Simulation summary

Task: estimate the PBE result for Ba2ZrTiO6 (P4mm) (-1.2% biaxial strain in the (001) plane).
Answer: E(ε) − E(0) 3.212 meV per atom and mean biaxial stress (tension positive) -2.861 GPa

Task: estimate the r2SCAN+rVV10 result for cubic strontium titanate (Pm-3m) (-0.8% uniaxial strain parallel to [110]).
Answer: E(ε) − E(0) 0.804 meV per atom and σ (uniaxial, tension positive) -2.487 GPa

Q: What does PET-OMat-S (machine-learned potential) give for tetragonal rutile tin dioxide (-3% strain along the [001] axis, no transverse cell relaxation)?
A: The E(ε) − E(0) is 14.05 meV per atom and the σ (uniaxial, tension positive) is -12.18 GPa.

Q: What does PBE give for SnGeSb2Te5 (Cm) (+1% uniaxial strain parallel to [001])?
A: The E(ε) − E(0) is 0.245 meV per atom and the σ (uniaxial, tension positive) is 0.337 GPa.